DFT results

HSE06 predicts that Au2CdGeSe2S2 (P1) has a lowest optical phonon at the zone centre (negative if imaginary) of 39.51 cm⁻¹.